DFT results

[DFT (r2SCAN)] monoclinic CaLaGa3S7 [P2_1]: hole eff. mass (b direction) = 0.93 m_0, m* of holes at 9° from the c-axis = 1.2 m_0, effective hole mass along a direction tilted 9° from the normal to the b–c plane = 2.2 m_0